Q: What does HSE06 give for CaAuHg3 (I4mm)?
A: The calculated band-gap energy is 0.00 eV.

Task: estimate the SevenNet-0 (machine-learned potential) result for hexagonal lanthanum fluoride selenide (P6₃mc) (remark: without LO-TO splitting).
Answer: maximum zone-center phonon frequency (no LO-TO splitting) 231 cm-1

Task: estimate the SevenNet-l3i5 (machine-learned potential) result for rhombohedral CsCO₃ (R3̄c).
Answer: volume 24.3 Å^3/atom

Q: What does AM05 give for Li2SiN2 (I4/mmm) (on the lattice of Li2CN2) (remark: doubtful)?
A: The harmonic average of the effective mass of holes over crystal directions is 1.483 m_0.

Task: estimate the PBEsol result for hexagonal Ta₃N₂S (P6₃/mmc).
Answer: average DOS within approximately ±0.4 eV of the Fermi level 0.512 states/eV per atom

Task: estimate the PBEsol result for cubic Ba₂FeH₆ (Fm3̄m) (remark: without LO-TO splitting).
Answer: maximum zone-center phonon frequency (no LO-TO splitting) 1621 cm-1

Task: estimate the HSE06 result for LaInZnSn (Pmmm).
Answer: average DOS within approximately ±0.2 eV of the Fermi level 0.422 states/eV per atom

Task: estimate the PBEsol result for Ta3NbAs4Se4 (Pm) (remark: without LO-TO splitting).
Answer: maximum zone-center phonon frequency (no LO-TO splitting) 302 cm-1